First-principles data

formula, system, theory, remark, result
amorphous InGaZnO4 of low density (5.53 g/cm³), "O atom (bonded to 3 Ga; 2.64 Å from the defect) at interstitial H (charge +1; as a hydroxyl; nearest metals Ga at 2.4 Å, In at 2.7 Å, Ga at 2.8 Å, Zn at 2.9 Å and Ga at 2.9 Å)", HSE06 on r²SCAN geometries, such values missed their lab check; a learned potential made the glass, oxygen-17 quadrupolar coupling C_Q 4.92 MHz
amorphous 1:3:2 indium-gallium-zinc oxide, "O atom (bonded to 2 In and 2 Ga; 2.39 Å from the defect) at an O vacancy (charge 0; the missing O was bonded to 1 In, 1 Ga and 2 Zn; nearest metals Ga at 1.5 Å, Zn at 1.5 Å, Zn at 2.3 Å, In at 2.7 Å and Ga at 3.4 Å)", DFT (r2SCAN), such values missed their lab check; a learned potential made the glass, oxygen-17 quadrupolar coupling C_Q 1.91 MHz; ηQ 0.79